Relaxed structures from a DFT study of these cases:
- a Si vacancy with added 3 H near the interface of Si4O5N2 on Si(001)
- a Si vacancy near the interface of Si4O5N2 on Si(001)

They can include metastable forms and reference structures, such as a clean host or a free molecule. Learned potentials proposed many of the starting structures, and made any amorphous part.

A periodic cell (H9N22O54Si153, charge -1), relaxed in HSE06:
238
Lattice="11.5491 0 0 0 11.5491 0 -0.5436 -0.5228 28.8671" pbc="T T T"
O 10.91 7.284 0.161
O 3.292 11.315 0.329
O 0.384 11.35 0.316
Si 10.292 11.416 0.517
Si 9.296 3.83 0.574
O 5.138 6.03 0.605
Si 4.931 11.246 0.629
Si 2.193 3.564 0.662
Si 4.563 7.538 0.67
Si 5.18 3.29 0.833
Si 9.469 7.445 1.002
Si 2.266 7.585 1.037
Si 1.837 11.35 1.128
Si 9.557 1.785 1.824
O 5.549 8.076 1.847
Si 5.459 5.241 2.047
Si 1.791 5.522 2.038
Si 9.547 9.576 1.97
Si 5.471 1.456 2.131
Si 1.837 1.827 2.233
Si 9.371 5.512 2.226
Si 5.523 9.665 2.296
Si 1.809 9.425 2.39
Si 7.57 1.716 3.259
Si 11.353 1.856 3.413
Si 7.381 5.604 3.416
Si 11.395 5.557 3.429
Si 7.607 9.652 3.393
Si 3.641 5.561 3.518
Si 11.33 9.455 3.523
Si 3.691 1.721 3.636
Si 3.68 9.567 3.748
Si 7.478 3.644 4.724
Si 7.488 7.608 4.704
Si 7.573 -0.065 4.819
Si 11.347 7.496 4.814
Si 11.357 11.45 4.787
Si 3.689 3.682 4.918
Si 11.372 3.7 4.854
Si 3.688 7.513 4.881
Si 3.632 11.448 5.06
Si 9.399 3.696 6.134
Si 9.396 7.532 6.131
Si 9.468 -0.101 6.189
Si 1.734 3.68 6.235
Si 5.633 3.669 6.217
Si 1.724 7.533 6.191
Si 5.633 7.555 6.187
Si 5.65 11.427 6.226
Si 1.657 11.434 6.261
Si 9.409 5.614 7.51
Si 1.698 9.473 7.541
Si 9.439 9.482 7.5
Si 1.708 1.784 7.615
Si 5.611 1.768 7.599
Si 9.444 1.807 7.554
Si 1.731 5.623 7.575
Si 5.634 5.624 7.551
Si 5.607 9.481 7.553
Si 3.662 1.75 8.927
Si 7.534 1.77 8.931
Si 3.682 5.639 8.915
Si 7.536 5.619 8.923
Si 11.329 5.627 8.903
Si 3.64 9.496 8.874
Si 7.536 9.493 8.899
Si 11.341 9.487 8.904
Si 11.34 1.785 8.951
Si -0.182 7.571 10.25
Si 7.549 7.566 10.243
Si 3.62 -0.169 10.291
Si -0.178 -0.149 10.3
Si 7.528 -0.145 10.3
Si -0.184 3.704 10.283
Si 3.669 3.682 10.258
Si 7.516 3.689 10.272
Si 3.626 7.597 10.258
Si 5.602 7.649 11.543
Si 5.564 -0.137 11.618
Si 9.433 3.648 11.614
Si 1.756 3.672 11.638
Si 5.587 3.701 11.624
Si 9.461 7.608 11.618
Si 9.452 -0.17 11.673
Si 1.701 7.633 11.657
Si 1.726 11.306 11.704
Si 9.479 5.618 12.841
Si 5.534 5.72 12.837
Si 1.739 5.632 12.933
Si 1.731 1.737 13.022
Si 5.559 1.769 13.002
Si 9.443 1.751 13.038
Si 5.705 9.52 12.996
Si 1.95 9.45 13.145
Si 9.452 9.485 13.088
H 4.399 9.396 13.705
Si 7.508 5.773 14.039
Si -0.21 5.441 14.248
Si 3.678 5.751 14.29
Si -0.093 9.404 14.308
Si -0.185 1.693 14.426
Si 7.481 1.72 14.362
Si 3.655 1.903 14.402
Si 7.549 9.618 14.503
H 3.828 10.439 15.076
Si 7.333 3.848 15.278
Si -0.124 7.377 15.515
Si 7.507 7.54 15.589
H 3.661 8.768 15.605
Si 3.594 3.878 15.712
Si -0.182 -0.278 15.767
Si -0.274 3.597 15.814
Si 3.736 0.117 15.892
Si 7.618 -0.012 16.044
Si 3.717 7.354 16.035
Si 9.069 3.858 16.748
Si 5.632 4.424 16.786
Si 9.482 7.078 16.755
Si 1.704 0.223 17.025
Si 1.631 6.818 16.973
Si 5.795 6.752 16.983
H 1.574 1.714 17.064
Si 1.668 4.352 17.063
Si 5.584 0.01 17.327
Si 9.695 -0.045 17.449
N 9.298 5.426 17.415
O 8.309 2.769 17.798
O 5.347 10.141 18.192
O 6.032 3.939 18.342
O 1.339 7.812 18.263
N 9.753 7.637 18.4
O 9.47 10.239 18.447
O 10.256 1.103 18.525
N 5.679 1.351 18.481
O 1.98 3.689 18.547
O 6.312 6.943 18.533
Si 6.914 2.61 18.629
Si 9.704 6.018 18.942
Si 1.844 -0.041 19.355
Si 9.389 8.944 19.405
O 11.135 5.47 19.472
O 3.411 8.682 19.544
Si 4.423 9.956 19.533
N 3.559 -0.088 19.621
Si 1.808 8.376 19.69
Si 4.546 1.328 19.811
Si 7.16 7.068 19.9
Si 10.87 1.313 20.029
N 1.045 1.49 19.968
Si 1.921 3.039 20.031
N 7.808 8.677 20.018
O 7.409 2.341 20.14
N 8.504 5.935 20.138
N 1.197 9.996 20.056
N 3.48 2.528 20.586
O 1.372 7.111 20.707
O 10.384 9.027 20.741
O 7.549 -0.294 20.838
Si 0.453 5.717 20.822
O 5.41 9.711 20.791
O 10.61 -0.012 20.907
O 10.145 2.481 20.9
O 1.328 4.306 20.969
H 6.17 6.854 20.959
Si 7.009 9.747 21.067
Si -0.095 10.192 21.171
Si 7.042 1.196 21.25
N 5.364 1.171 21.366
Si 9.027 5.648 21.738
N 10.759 5.881 22.04
H 2.9 0.522 22.099
Si 3.872 1.618 22.082
O 8.651 4.156 22.229
Si 9.256 2.664 22.265
O 7.991 1.661 22.473
O 8.098 6.683 22.575
O 7.293 9.257 22.6
O 0.535 10.369 22.67
Si 7.217 7.807 23.315
O 5.631 7.416 23.375
O 10.172 2.431 23.568
O 3.939 2.051 23.656
H 1.286 4.774 23.719
Si 10.957 6.167 23.727
O 10.79 7.747 24.088
Si 1.003 10.886 24.158
H 7.079 4.376 24.348
N 0.851 5.461 24.319
O 3.225 8.075 24.346
O 2.504 -0.058 24.371
O 9.643 5.541 24.463
O 0.045 0.541 24.634
Si 4.706 7.504 24.698
Si 3.576 1.042 24.918
Si 10.481 1.658 24.947
N 7.818 7.751 24.921
N 0.879 9.479 25.124
N 7.111 4.953 25.175
Si 8.379 6.095 25.316
O 4.902 0.263 25.424
O 4.608 6.023 25.383
Si 10.907 8.754 25.357
Si 2.193 8.491 25.547
O 9.784 9.905 25.465
O 9.206 0.91 25.609
N 5.368 8.616 25.83
O 10.995 2.769 25.989
Si 1.342 5.542 25.969
Si 7.048 8.831 26.039
N 7.263 10.553 26.036
O 3.038 1.955 26.14
Si 5.74 5.142 26.176
O 1.807 7.069 26.222
Si 8.892 11.012 26.262
O 2.473 4.467 26.392
Si 5.914 -0.087 26.66
O 10.897 7.909 26.729
O 2.953 9.368 26.657
N 5.097 3.675 26.802
N 8.871 6.17 26.938
Si 3.402 3.291 27.019
N -0.004 5.247 27.006
Si 4.444 9.095 27.183
O 6.459 1.294 27.308
Si -0.405 3.609 27.353
O 6.302 6.027 27.425
Si 10.459 6.509 27.427
O 7.445 8.38 27.552
Si 6.065 2.748 27.94
Si 7.631 6.799 27.947
N 5.085 10.533 27.886
O 9.213 11.015 27.853
O 0.711 2.841 28.215
O 4.361 7.89 28.235
O 9.875 3.589 28.317
O 7.424 3.419 28.492
H 1.209 7.291 28.545
N 3.182 2.997 28.73

A periodic cell (H9N22O54Si153, charge -1), relaxed in HSE06:
238
Lattice="11.5491 0 0 0 11.5491 0 -0.5436 -0.5228 28.8671" pbc="T T T"
O 10.913 7.286 0.162
O 3.296 11.317 0.33
O 0.389 11.353 0.316
Si 10.297 11.418 0.519
Si 9.3 3.832 0.574
O 5.144 6.031 0.606
Si 4.936 11.249 0.631
Si 2.196 3.567 0.665
Si 4.568 7.54 0.672
Si 5.183 3.293 0.834
Si 9.473 7.447 1.003
Si 2.27 7.587 1.038
Si 1.842 11.352 1.129
Si 9.563 1.787 1.826
O 5.553 8.078 1.848
Si 5.463 5.243 2.048
Si 1.795 5.525 2.04
Si 9.553 9.578 1.971
Si 5.475 1.459 2.132
Si 1.841 1.829 2.235
Si 9.377 5.514 2.227
Si 5.528 9.667 2.298
Si 1.813 9.427 2.391
Si 7.575 1.718 3.26
Si 11.358 1.859 3.415
Si 7.387 5.606 3.417
Si 11.401 5.559 3.432
Si 7.612 9.654 3.394
Si 3.646 5.563 3.519
Si 11.335 9.456 3.526
Si 3.696 1.723 3.637
Si 3.684 9.569 3.75
Si 7.486 3.646 4.724
Si 7.492 7.611 4.705
Si 7.576 -0.063 4.82
Si 11.351 7.497 4.817
Si 11.36 11.451 4.789
Si 3.698 3.685 4.92
Si 11.38 3.702 4.858
Si 3.694 7.515 4.883
Si 3.638 11.45 5.061
Si 9.407 3.697 6.136
Si 9.399 7.534 6.134
Si 9.47 -0.099 6.191
Si 1.744 3.683 6.24
Si 5.643 3.671 6.216
Si 1.729 7.534 6.192
Si 5.638 7.558 6.19
Si 5.655 11.428 6.228
Si 1.662 -0.111 6.261
Si 9.406 5.616 7.512
Si 1.705 9.476 7.539
Si 9.43 9.485 7.503
Si 1.722 1.784 7.62
Si 5.626 1.771 7.597
Si 9.443 1.809 7.556
Si 1.744 5.628 7.58
Si 5.648 5.624 7.55
Si 5.614 9.483 7.558
Si 3.681 1.751 8.928
Si 7.539 1.764 8.942
Si 11.346 1.795 8.944
Si 3.7 5.641 8.917
Si 7.539 5.63 8.935
Si 11.331 5.621 8.896
Si 3.643 9.498 8.876
Si 7.535 9.495 8.916
Si 11.342 9.49 8.892
Si 11.333 7.57 10.23
Si 3.68 -0.167 10.293
Si 7.501 -0.148 10.322
Si 11.346 -0.142 10.286
Si -0.184 3.706 10.291
Si 3.687 3.683 10.259
Si 7.515 3.691 10.27
Si 3.679 7.599 10.259
Si 7.515 7.573 10.267
Si 1.738 -0.144 11.633
Si 9.428 3.65 11.617
Si 1.768 3.675 11.631
Si 5.597 3.702 11.635
Si 1.704 7.542 11.576
Si 9.443 7.611 11.62
Si 5.603 7.741 11.623
Si 9.44 -0.167 11.675
Si 5.576 11.319 11.698
Si 9.467 5.621 12.843
Si 5.534 5.743 12.819
Si 1.676 9.456 12.939
Si 5.563 1.748 12.987
Si 1.74 1.764 13.043
Si 9.433 1.753 13.04
Si 1.744 5.615 12.952
Si 9.418 9.489 13.09
Si 5.431 9.514 13.206
H 2.97 9.396 13.685
Si 7.498 5.782 14.044
Si -0.22 5.439 14.245
Si 3.692 5.757 14.292
Si -0.193 1.703 14.422
Si 7.472 1.718 14.368
Si 3.676 1.906 14.41
Si -0.171 9.402 14.38
Si 7.483 9.628 14.448
H 3.957 10.455 15.021
Si 7.333 3.85 15.274
Si -0.12 7.354 15.537
Si 7.512 7.568 15.576
H 3.634 8.781 15.628
Si 3.598 3.883 15.715
Si -0.183 -0.249 15.787
Si -0.275 3.601 15.82
Si 3.752 0.103 15.882
Si 7.616 -0.031 16.032
Si 3.72 7.362 16.037
Si 9.063 3.862 16.749
Si 5.637 4.433 16.785
Si 9.469 7.08 16.759
Si 1.724 0.209 17.025
Si 1.646 6.812 16.987
Si 5.81 6.764 16.971
H 1.613 1.704 17.052
Si 1.673 4.348 17.065
Si 5.592 0.01 17.326
N 9.293 5.428 17.418
Si 9.679 -0.038 17.456
O 8.309 2.773 17.8
O 5.35 10.144 18.197
O 6.033 3.944 18.342
O 1.34 7.812 18.269
N 9.75 7.64 18.402
O 10.251 1.107 18.531
N 5.679 1.353 18.482
O 1.981 3.684 18.549
O 6.317 6.95 18.527
O 9.475 10.241 18.452
Si 6.912 2.613 18.63
Si 9.704 6.02 18.944
Si 1.846 -0.043 19.359
Si 9.389 8.946 19.408
O 11.136 5.473 19.473
O 3.413 8.683 19.549
Si 4.426 9.957 19.536
N 3.56 -0.087 19.625
Si 1.81 8.376 19.696
Si 4.547 1.329 19.812
Si 7.16 7.071 19.897
Si 10.87 1.314 20.032
N 1.045 1.488 19.966
Si 1.921 3.038 20.033
N 7.808 8.68 20.021
O 7.409 2.344 20.141
N 8.504 5.938 20.14
N 1.198 9.996 20.06
N 3.48 2.529 20.589
O 1.374 7.111 20.712
O 10.384 9.027 20.744
O 7.55 -0.291 20.838
Si 0.454 5.717 20.824
O 5.411 9.713 20.796
O 10.611 -0.011 20.912
O 10.148 2.482 20.905
O 1.327 4.305 20.969
H 6.167 6.855 20.954
Si 7.01 9.75 21.069
Si -0.095 10.193 21.174
Si 7.043 1.199 21.25
N 5.365 1.173 21.368
Si 9.027 5.651 21.739
N 10.759 5.882 22.041
H 2.902 0.521 22.101
Si 3.873 1.618 22.084
O 8.651 4.159 22.23
Si 9.257 2.667 22.267
O 7.992 1.663 22.474
O 8.099 6.686 22.577
O 7.296 9.261 22.603
O 0.538 10.367 22.673
Si 7.219 7.811 23.317
O 5.634 7.42 23.376
O 10.171 2.436 23.573
O 3.94 2.052 23.657
H 1.28 4.768 23.723
Si 10.958 6.169 23.728
O 10.793 7.75 24.089
Si 1.005 10.887 24.16
H 7.081 4.382 24.347
N 0.854 5.463 24.319
O 3.227 8.079 24.348
O 2.505 -0.056 24.375
O 9.645 5.543 24.465
O 0.046 0.543 24.631
Si 4.709 7.508 24.699
Si 3.578 1.044 24.92
Si 10.484 1.66 24.949
N 7.821 7.754 24.923
N 0.881 9.482 25.127
N 7.113 4.957 25.176
Si 8.381 6.098 25.317
O 4.904 0.264 25.426
O 4.611 6.027 25.386
Si 10.909 8.756 25.359
Si 2.195 8.494 25.549
O 9.786 9.908 25.466
O 9.21 0.914 25.614
N 5.371 8.62 25.832
O 11.004 2.77 25.99
Si 1.344 5.545 25.97
Si 7.051 8.834 26.041
N 7.266 10.556 26.038
O 3.041 1.957 26.142
Si 5.742 5.146 26.178
O 1.81 7.071 26.223
Si 8.895 11.014 26.264
O 2.475 4.469 26.393
Si 5.917 -0.084 26.661
O 10.899 7.912 26.731
O 2.955 9.37 26.66
N 5.099 3.678 26.804
N 8.873 6.172 26.939
Si 3.404 3.294 27.02
N -0.002 5.25 27.007
Si 4.447 9.098 27.185
O 6.462 1.297 27.309
Si -0.402 3.611 27.354
O 6.305 6.03 27.427
Si 10.461 6.511 27.428
O 7.448 8.382 27.554
Si 6.068 2.751 27.941
Si 7.634 6.801 27.949
N 5.088 10.536 27.888
O 9.216 11.016 27.855
O 0.713 2.844 28.22
O 4.365 7.891 28.236
O 9.875 3.59 28.314
O 7.426 3.422 28.496
H 1.213 7.292 28.546
N 3.184 3 28.731

A periodic cell (H9N22O54Si153, net moment 1 μB), relaxed in HSE06:
238
Lattice="11.5491 0 0 0 11.5491 0 -0.5436 -0.5228 28.8671" pbc="T T T"
O 10.911 7.284 0.161
O 3.296 11.319 0.329
O 0.388 11.352 0.314
Si 10.296 11.417 0.511
Si 9.296 3.832 0.568
O 5.143 6.031 0.602
Si 4.936 11.248 0.623
Si 2.195 3.565 0.658
Si 4.567 7.54 0.668
Si 5.182 3.291 0.827
Si 9.47 7.446 0.997
Si 2.268 7.586 1.029
Si 1.841 11.351 1.123
Si 9.561 1.786 1.817
O 5.546 8.075 1.853
Si 5.463 5.241 2.041
Si 1.794 5.525 2.031
Si 9.552 9.577 1.962
Si 5.476 1.457 2.127
Si 1.84 1.828 2.229
Si 9.375 5.513 2.22
Si 5.526 9.666 2.29
Si 1.813 9.425 2.382
Si 7.576 1.717 3.252
Si 11.355 1.858 3.405
Si 7.386 5.605 3.41
Si 11.399 5.559 3.421
Si 7.613 9.653 3.384
Si 3.645 5.563 3.51
Si 11.334 9.456 3.515
Si 3.696 1.723 3.628
Si 3.683 9.57 3.741
Si 7.487 3.646 4.715
Si 7.494 7.611 4.694
Si 7.579 -0.064 4.81
Si 11.378 3.703 4.844
Si 11.352 7.497 4.804
Si 11.361 11.451 4.776
Si 3.696 3.685 4.909
Si 3.694 7.516 4.872
Si 3.637 11.451 5.052
Si 9.407 3.699 6.127
Si 9.402 7.534 6.122
Si 1.661 -0.11 6.249
Si 9.474 -0.1 6.18
Si 1.74 3.683 6.223
Si 5.642 3.671 6.204
Si 1.729 7.534 6.179
Si 5.639 7.557 6.175
Si 5.657 11.429 6.214
Si 9.447 1.808 7.543
Si 5.646 5.625 7.536
Si 9.413 5.618 7.502
Si 1.703 9.476 7.524
Si 5.618 9.483 7.54
Si 9.444 9.484 7.491
Si 1.714 1.787 7.603
Si 5.622 1.771 7.584
Si 1.738 5.626 7.563
Si 3.672 1.763 8.906
Si 7.541 1.774 8.922
Si 11.347 1.797 8.937
Si 3.693 5.631 8.894
Si 7.542 5.619 8.915
Si 11.336 5.623 8.892
Si 3.646 9.498 8.852
Si 7.543 9.494 8.892
Si 11.352 9.49 8.89
Si -0.193 7.574 10.233
Si 3.663 7.594 10.224
Si 7.559 7.567 10.233
Si 3.657 -0.161 10.258
Si -0.192 -0.143 10.281
Si 7.539 -0.143 10.288
Si -0.184 3.707 10.281
Si 3.68 3.684 10.251
Si 7.519 3.69 10.265
Si 5.615 7.637 11.536
Si 1.749 -0.135 11.644
Si 5.579 -0.124 11.61
Si 9.432 3.648 11.609
Si 1.763 3.676 11.624
Si 5.593 3.701 11.62
Si 1.73 7.541 11.599
Si 9.464 7.602 11.62
Si 9.454 -0.161 11.676
Si 9.475 5.614 12.841
Si 5.535 5.714 12.839
Si 1.65 9.466 12.928
Si 1.734 1.774 13.044
Si 5.561 1.774 13.003
Si 9.436 1.759 13.04
Si 1.746 5.605 12.958
Si 5.691 9.52 12.967
Si 9.425 9.486 13.078
H 4.393 9.408 13.685
Si 7.507 5.772 14.041
Si -0.22 5.433 14.25
Si 3.687 5.737 14.301
Si -0.195 1.704 14.426
Si 7.478 1.721 14.369
Si 3.663 1.908 14.412
Si -0.165 9.403 14.399
Si 7.521 9.617 14.512
H 3.764 10.444 15.077
Si 7.328 3.85 15.281
Si -0.127 7.347 15.542
Si 7.502 7.537 15.592
H 3.628 8.746 15.59
Si 3.593 3.873 15.729
Si -0.188 -0.242 15.795
Si -0.28 3.599 15.828
Si 3.714 0.121 15.9
Si 3.707 7.34 16.045
Si 7.604 -0.011 16.051
Si 9.058 3.855 16.756
Si 5.63 4.424 16.796
Si 9.468 7.073 16.773
Si 1.631 6.807 16.999
Si 5.794 6.753 16.99
Si 1.698 0.235 17.053
H 1.557 1.725 17.073
Si 1.665 4.343 17.08
Si 5.571 0.001 17.335
N 9.289 5.421 17.423
Si 9.677 -0.042 17.471
O 8.298 2.756 17.79
O 5.334 10.133 18.191
O 6.032 3.937 18.346
O 1.335 7.815 18.27
N 9.746 7.633 18.407
O 9.463 10.229 18.446
O 10.246 1.103 18.536
N 5.663 1.349 18.475
O 6.307 6.947 18.535
Si 6.905 2.601 18.632
O 1.974 3.676 18.555
Si 9.699 6.013 18.955
Si 1.837 -0.044 19.381
Si 9.381 8.939 19.416
O 11.134 5.467 19.473
O 3.405 8.676 19.55
Si 4.417 9.95 19.542
N 3.554 -0.093 19.623
Si 1.803 8.373 19.705
Si 4.537 1.325 19.818
Si 7.152 7.063 19.91
Si 10.86 1.311 20.044
N 1.036 1.485 19.981
Si 1.914 3.034 20.046
N 7.8 8.673 20.023
O 7.405 2.329 20.136
N 8.495 5.929 20.143
N 1.19 9.992 20.066
N 3.474 2.523 20.591
O 1.366 7.106 20.711
O 10.379 9.021 20.745
O 7.545 -0.298 20.835
Si 0.446 5.712 20.831
O 5.406 9.709 20.795
O 10.598 -0.02 20.91
O 10.136 2.48 20.907
O 1.321 4.301 20.973
H 6.154 6.846 20.96
Si 7.005 9.746 21.075
Si -0.104 10.188 21.184
Si 7.039 1.191 21.255
N 5.361 1.168 21.366
Si 9.02 5.647 21.747
N 10.751 5.879 22.042
H 2.902 0.515 22.102
Si 3.87 1.614 22.091
O 8.64 4.154 22.232
Si 9.249 2.665 22.275
O 7.985 1.659 22.477
O 8.091 6.689 22.569
O 7.292 9.26 22.606
O 0.531 10.368 22.675
Si 7.213 7.809 23.321
O 5.629 7.419 23.374
O 10.169 2.434 23.573
O 3.938 2.05 23.659
H 1.259 4.746 23.733
Si 10.955 6.167 23.73
O 10.792 7.748 24.087
Si 1.002 10.887 24.165
H 7.074 4.376 24.349
N 0.851 5.461 24.317
O 3.223 8.08 24.345
O 2.503 -0.058 24.372
O 9.637 5.542 24.458
O 0.044 0.543 24.633
Si 4.703 7.506 24.697
Si 3.575 1.04 24.923
N 7.818 7.75 24.923
Si 10.482 1.659 24.951
N 0.878 9.48 25.128
N 7.109 4.953 25.175
Si 8.377 6.093 25.317
O 4.903 0.263 25.423
O 4.605 6.025 25.383
Si 10.905 8.755 25.358
Si 2.192 8.493 25.548
O 9.783 9.906 25.46
O 9.207 0.913 25.612
N 5.368 8.617 25.829
O 11 2.772 25.988
Si 1.342 5.544 25.968
Si 7.048 8.832 26.04
N 7.264 10.553 26.034
O 3.036 1.953 26.142
Si 5.736 5.145 26.175
O 1.806 7.069 26.221
Si 8.893 11.012 26.259
O 2.471 4.466 26.391
Si 5.917 -0.085 26.657
O 10.893 7.911 26.73
O 2.952 9.367 26.66
N 5.095 3.676 26.8
N 8.87 6.167 26.939
Si 3.401 3.292 27.016
N -0.004 5.249 27.007
Si 4.445 9.098 27.181
O 6.464 1.295 27.304
Si -0.404 3.611 27.352
O 6.3 6.029 27.425
Si 10.458 6.509 27.426
O 7.446 8.381 27.553
Si 6.067 2.749 27.933
Si 7.629 6.799 27.944
N 5.088 10.536 27.884
O 9.214 11.013 27.85
O 0.71 2.841 28.218
O 4.368 7.897 28.24
O 9.875 3.59 28.314
O 7.422 3.423 28.493
H 1.208 7.295 28.538
N 3.183 2.998 28.73
